Computed values

A Zn atom (bonded to 4 O at 1.88 to 2.16 Å) in amorphous InGaZnO4 cooled from the melt at 270 K/ps (defect-free, quenched sample 6) was studied in r2SCAN with semicore states (remark: such values missed their lab check; a learned potential made the glass), where its QCC C_Q for Zn-67 equals 35.5 MHz.